DFT results

With rSCAN, we obtain for the Ag-Cu-Al compound AgCuAl6 (space group P4/mmm, tetragonal) a DOS near EF (about ±0.2 eV) of 0.339 states/eV per atom.